Calculated properties

SiH4* → SiH3* + H* step on a NiSi(111) slab with Ni/Si termination and 0.6 iPr-dad per nm² already adsorbed, 1.54 nm² cell, iPr-dad: 1,4-diisopropyl-1,4-diazabutadiene
functional: harmonic transition-state theory on RPBE//rev-vdW-DF2
lg(k_rev/s⁻¹) at 300 °C, site-normalised, unit coverages: -0.6
decadic logarithm of the reactive sticking coefficient at 300 °C in the absence of blocking by the layer: -6.7

unpassivated Ge(100) reconstructed into asymmetric dimers with p(2×2) periodicity, band of the Ge-Si stretch of Si bonded to three C and Ge (mixed with the motion of the slab's own bonds; one mode per cell) at the reacting site after the step SiMe3(NMe2) → SiMe3* + NMe2*, slab model with a cell area of 1.3 nm²
functional: r2SCAN+rVV10
remark: the product may have lower forms
vibrational frequency in the harmonic approximation: 345 cm-1
harmonic wavenumber with deuterium substituted for hydrogen: 325 cm-1

Zn on Hf's site near the interface of amorphous HfO2 on amorphous InGaZn4O7, 2.5 Å into the amorphous HfO2 from interface 1, at a site bonded to 7 O
functional: HSE06 hybrid DFT
remark: one site in one model; a metastable level; this method missed its lab check
defect level (+1/0) above E_V of a-InGaZn4O7: 1.24 eV
separation between the amorphous InGaZn4O7 conduction-band edge and the +1/0 trap level, E_C − E_t: 1.23 eV
defect level (+1/0) above E_V of a-HfO2: 1.02 eV
separation between the amorphous HfO2 conduction-band edge and the +1/0 trap level, E_C − E_t: 4.53 eV
defect level (0/-1) above E_V of a-InGaZn4O7: 1.92 eV
separation between the amorphous InGaZn4O7 conduction-band edge and the 0/-1 trap level, E_C − E_t: 0.55 eV

N vacancy near the interface of Si3N4 on the polar faces of Al0.25Ga0.75N, 5.0 Å into amorphous Si3N4 from interface 1 (metal-polar Al0.25Ga0.75N(0001)/Si3N4), site bonded to 3 Si
functional: TASK
remark: one site in one model; one charge is only metastable; the glass itself may hold the carrier; includes a wider rearrangement of the stack; the carrier is trapped on other atoms nearby; the same calculation in HSE06 missed its lab check
(+2/+1) charge transition level above the VBM of Al0.25Ga0.75N: 0.24 eV

zb AlN with 4.17% anion substitution by P, Al48P2N46 supercell, zero stress
functional: DFT (PBEsol)
remark: not checked against measurements
energy above the wurtzite phase: 50.3 meV per formula unit

α-quartz SiO2 [P3221, No. 154], zirconium on the silicon site neighboring a missing oxygen atom, μ_tot(q = +1) = 1 μB, μ_tot(q = 0) = 0 μB
functional: DD-r2SCAN
remark: one charge is never the lowest (negative U); such values missed their lab check
0 K emission peak width (FWHM) for capture of a CBM electron by the +1 charge state: 0.71 eV
free-to-bound emission linewidth at 0 K (hole capture in charge state 0): 0.70 eV

Al(CH3)2Cl adsorbate on the CoAl(110) slab with mixed Al–Co termination and a pre-existing adlayer of 6.6 CH3 units per nm², periodic surface cell of 0.91 square nanometres
functional: optB88-vdW//rev-vdW-DF2
remark: the same calculation in rev-vdW-DF2 missed its lab check on clean surfaces; the layer rearranges into a higher form than its reference, and a lower one may exist; an adsorbed state may be short-lived
adsorption energy E_ads (negative = bound): -0.52 eV

diamond cubic Si, gallium substitutional neighboring a nickel interstitial, charge 0, spin 1/2, about Cs symmetry, nucleus: Si with 1 Ni at 2.33 Å, 3 Si at 2.34 to 2.37 Å and 1 Ga at 2.55 Å, 2.33 Å from the atom with the most spin, mean of 2 alike
functional: HSE06 hybrid DFT
remark: the isotropic part lacks core polarization
A_iso(²⁹Si): -2.86 MHz
anisotropic part b of the silicon-29 hyperfine interaction (where A∥ = a + 2b): -10.0 MHz

reaction Hf(HCl)Cp2(NH)Cl* → HfCp2(NH)Cl* + HCl* on Hf/N-terminated HfN(100)
functional: harmonic transition-state theory on RPBE//rev-vdW-DF2
remark: an adsorbate's ring lies on the surface, and has nearly left its metal; the barrier may be far too high, as the path may not begin at the reactant's lowest pose; a reactant or product has no intact minimum
log10 k_fwd (s⁻¹) at 200 °C: 6.1
log10 k_fwd (s⁻¹) at 300 °C: 7.4
log10 k_fwd (s⁻¹) at 400 °C: 8.4

gaseous AlEt2Cl, name: chlorodiethylaluminium
functional: binary-encounter-Bethe (BEB) theory on G0W0 levels//ωB97X-D3(BJ)
remark: this method missed its lab check
peak total electron-impact ionisation cross-section: 18.9 Å²

corundum (Al2O3), fluorine on the oxygen site neighboring hafnium on the aluminum site, net charge 0 e
functional: r2SCAN meta-GGA
remark: such values missed their lab check
ΔE_B(O 1s) w.r.t. perfect bulk (initial-state approx., 1 atom, 3.2 Å from defect center): -0.26 eV
initial-state O 1s core-level binding-energy shift relative to the perfect crystal (single atom 3.4 Å from the defect center, lower value of the 2 inequivalent sites at that distance): -0.05 eV
initial-state O 1s core-level binding energy shift relative to the pristine crystal for an atom 3.4 Å from the defect center (higher value of 2 inequivalent site types at that distance): 0.12 eV
ΔE_B(O 1s) w.r.t. perfect bulk (initial-state approx., 1 atom, 3.5 Å from defect center): 0.23 eV

wet chemical oxidation of the Si-Si bond in silicon (cluster model SiH(SiH3)2-SiH3) by aqueous HO2⁻, 1 additional explicit water molecule(s), etchant 1 mol/L, stepwise oxidation
functional: ωB97M-V/SMD//B3LYP-D4
remark: this method missed its lab check; with so few waters the barrier may be far off
gas-phase electronic contribution to the activation free energy at 25 °C: -159.3 kJ mol⁻¹
ΔΔG‡_solv (continuum model, 25 °C): 138.8 kJ mol⁻¹
zero-point correction to the Gibbs free energy barrier at 25 °C: 3.4 kJ mol⁻¹
thermal correction to ΔH‡ at 25 °C (ZPE not included): 0.8 kJ mol⁻¹
−TΔS‡ at 25 °C: 45.9 kJ mol⁻¹

Ru [P63/mmc, No. 194], rhenium atoms randomly occupying ruthenium lattice sites, defect-to-lattice-site ratio 25.0:100, frozen ions, orientationally averaged
functional: PBEsol + Kubo-Greenwood
electrical resistivity in the T → 0 limit: 12.8 μΩ cm
ρ_res/c (c = defect concentration): 0.51 μΩ cm per % of sites

a 6-atom Pt cluster on β-Si3N4(10-10) with 4.5 NH2 and 4.5 NH per nm², lowest heaped or upright form
functional: r2SCAN+rVV10
remark: an atom lies within the surface
smallest Pt-Pt separation within the cluster: 2.48 Å
d_min to surface N: 2.09 Å
Q_Bader of the cluster: -0.68 e
net Hirshfeld spin moment of the cluster: 0.0 Bohr magnetons
energy to detach the cluster from the support with its shape held frozen (positive if bound): 7.65 eV

CHOH adsorbed on Ir(111) already carrying 7.8 CO adsorbates per square nanometre, periodic surface cell of 1.03 square nanometres
functional: r2SCAN+rVV10//rev-vdW-DF2
remark: the same calculation in rev-vdW-DF2 missed its lab check on clean surfaces; the layer rearranges into a higher form than its reference, and a lower one may exist
reaction energy to form it from the gases CH4, H2O and H2: 1.50 eV
ΔE_ads relative to the clean surface (positive = weaker adsorption): 0.53 eV

clean β-Mo2N(001), etch step CF4(g) → CF3 (on 3 Mo) + F (on 1 Mo) (CF4 breaking its C-F bond), in-plane supercell area: 1.44 nm2
functional: rev-vdW-DF2//r2SCAN+rVV10
remark: not checked against measurements; its electronic state is in doubt; r2SCAN+rVV10's magnetism here may be an artefact; the surface is metastable, as it has a lower form
E_ads before reaction (negative = bound): -0.15 eV
reaction energy from the separated reactants to the product: -2.34 eV

gaseous TiBr3, name: titanium tribromide
functional: binary-encounter-Bethe (BEB) theory on Hartree-Fock orbitals with an ωB97M-V threshold
remark: not checked against measurements; its ionization threshold is unsure
total electron impact ionisation cross-section at 10 eV: 0.0551 Å²
total electron impact ionisation cross-section at 12 eV: 0.274 Å²

a-InZnO (In:Zn = 5:1), Zn atom (neighbours O at 1.92, 1.96 and 1.99 Å; H at 1.77 Å; nearest metal Zn at 2.80 Å; 1.77 Å from the defect) at an O vacancy holding one H (charge +1; as H on metal; the missing O was bonded to 1 In and 2 Zn; nearest metals Zn at 1.8 Å, Zn at 1.9 Å, In at 2.0 Å, In at 3.2 Å and In at 3.7 Å)
functional: LAK on r2SCAN geometries
remark: such values missed their lab check; a learned potential made the glass
C_Q(⁶⁷Zn): -20.1 MHz
electric-field-gradient (EFG) asymmetry η: 0.75

bare tetragonal W2N(001), of the β-Mo2N type, ordered monolayer of the thiol C10H5F17S (R-SH → RS* + ½ H2, R = 1H,1H,2H,2H-perfluorodecyl), 2.73 molecules per square nanometre, with 1 in the computational cell
functional: BEEF-vdW on rev-vdW-DF2 geometries
remark: this kind of calculation missed its lab check; such changes were mostly too negative
change in work function after coating (Δφ): 0.76 eV

tetragonal SrTiO3 [I4/mcm], Ag on Ti's site, charge +1, atom: O with 1 Ag at 1.98 Å, 1 Ti at 2.01 Å and 4 Sr at 2.61 to 2.94 Å, 2.0 Å from the defect
functional: PBEsol ΔSCF on r2SCAN geometries
remark: such values missed their lab check; metastable, as the same atoms form a lower defect; less sure, as charge may have moved towards the hole
O 1s core-level shift relative to the same site in the perfect crystal: 0.17 eV
O 1s core-level binding energy shift relative to the average over O sites in the perfect crystal: 0.16 eV

amorphous In-Ga-Zn oxide (In:Ga:Zn = 3:1:2), Zn atom (neighbours O at 1.95, 1.97 and 2.00 Å; H at 1.64 Å; nearest metal Zn at 3.12 Å; 1.64 Å from the defect) at two interstitial H from a split H2 (charge 0; as one H on metal and a hydroxyl; the metals nearest to either H are Zn at 1.6 Å, Zn at 1.9 Å, Ga at 2.3 Å, Zn at 2.5 Å and In at 2.7 Å)
functional: r2SCAN meta-GGA
remark: such values missed their lab check; a learned potential made the glass; includes a lasting rearrangement of the glass; the sign means little, as η is near 1
C_Q(⁶⁷Zn): 18.8 MHz
electric-field-gradient (EFG) asymmetry η: 0.83

monoclinic (P21/c) ZrO2 with Y on 6.25% of the cation sites and Cl on 3.12% of the anion sites, stress-free, one quasi-random Zr30Y2O62Cl2 cell
functional: DFT-LDA
average clamped static dielectric constant: 19.8
smallest principal static relative permittivity, strain-clamped: 16.6
intermediate principal component of the static permittivity tensor (clamped): 20.7
maximum principal value of the clamped static dielectric tensor (constant strain): 22.1

F-terminated m-HfO2(-111) (18.3 F nm⁻²), C atom (bonded to 3 H and C) of intact adsorbed BuSH, coverage = 0.76/nm2
functional: HSE06 ΔSCF on r2SCAN+rVV10 geometries
remark: its lab check passed, but had no case like this; the surface is metastable, as it has a lower form; a bond of the surface opens
binding energy E_b of the carbon 1s level with respect to the vacuum level of the surface without adsorbates (calibrated to one measured line): 290.35 eV

Ni3Al [Pm-3m], P trapped at a vacancy of Al, P next to 12 Ni, including the vacancy's formation, P taken from P2 gas, removed Al referred to the pure element
functional: r2SCAN+rVV10 on rescaled r2SCAN geometries
remark: not checked against measurements; run without spin, though r2SCAN would give the crystal moments
heat of solution without zero-point correction: -0.67 eV
heat of solution with the ZPE correction calculated in r2SCAN: -0.67 eV